Computed values

At the r2SCAN+rVV10 on rescaled PBEsol geometries level, the [1$\bar{1}$0] step on the (110) surface of iridium (Ir) (Fm$\bar{3}$m) (obtained from the unreconstructed stepped (3 3 $\bar{1}$) surface with single-layer steps and 5.8 Å terraces) (remark: this method missed its lab check; not converged with the slab's thickness or the k-mesh; the unreconstructed terrace may be unstable against steps) shows a step formation energy per period of -91 meV and a step formation energy per length of -33.3 meV/Å.